Computed values

compound, case, functional, remark, result
theta-aluminium oxide, "Mg_Al-F_O complex, in its lowest form at each charge", HSEsol, not checked against measurements, "algebraically smallest eigenvalue of Pij, the elastic dipole tensor, in the -2 charge state with EF at the valence-band edge (positive if the crystal expands) 7.7 eV; intermediate principal value of the elastic dipole tensor (positive = expansive) for charge state -2, Fermi level at the VBM 13.4 eV; highest principal component of the elastic dipole tensor, P_max (charge state -2, Fermi level at the valence band maximum, positive for expansion of the host) 18.7 eV"
hydrogen-terminated InN(000-1) surface, "reaction H* + H* → H2(g) (recombinative desorption) at two neighbouring top atoms (N-H and N-H), H on three top atoms in four, 1.30 nm² cell", RPBE//r2SCAN+rVV10, not checked against measurements, "overall reaction energy, products separated 4.49 eV"